At the GGA-PBEsol level, NiO (nickel oxide) [Fm$\bar{3}$m] (+0.8% isotropic strain within the (110) plane) (remark: not the ground state) shows an electronic DOS in a window of about ±0.2 eV centered on the Fermi energy of 0.733 states/eV per atom, a ⟨v$_{F}$⟩ of 2.989 10⁵ m/s, a spin polarisation of the electronic states near the Fermi level of -6.66 % and a maximum local spin moment of 1.341 μB. As measured, unstrained NiO (Fm-3m) has an ordered moment of 2 μB (for Ni, bulk).
At the revPBE level, AlPN2 [P-6m2] shows an electronic DOS in a window of about ±0.2 eV centered on the Fermi energy of 0.383 states/eV per atom.
According to GGA-PBE, Ti$_{4}$VCN$_{4}$ [Immm] (+1.6% isotropic strain within the (001) plane) has an electronic DOS in a window of about ±0.2 eV centered on the Fermi energy of 0.506 states/eV per atom.
According to DFT-LDA, WTaS$_{2}$Se$_{2}$ [P3m1] has an electronic DOS in a window of about ±0.2 eV centered on the Fermi energy of 0.438 states/eV per atom.
According to GGA-PBEsol, the Al-Cu compound Al$_{2}$Cu [I4/mmm] (uniaxial strain ε = -1% along [100]) has an electronic DOS in a window of about ±0.2 eV centered on the Fermi energy of 0.363 states/eV per atom and a uniaxial stress σ (positive in tension) of -1.463 GPa.
According to RPBE, cubic Laves phase ZrCo$_{2}$ (lattice fixed to that of ZrCr$_{2}$) has an electronic DOS in a window of about ±0.2 eV centered on the Fermi energy of 1.334 states/eV per atom, a spin polarisation of the electronic states near the Fermi level of -46.68 % and a maximum local spin moment of 1.006 μB.
At the MS2 level, HfZrN$_{2}$ (hafnium zirconium nitride) [P$\bar{6}$m2] shows an electronic DOS in a window of about ±0.2 eV centered on the Fermi energy of 0.266 states/eV per atom.
At the GGA-PBE level, TiSi (titanium silicide) [Cmmm] shows an electronic DOS in a window of about ±0.2 eV centered on the Fermi energy of 0.595 states/eV per atom.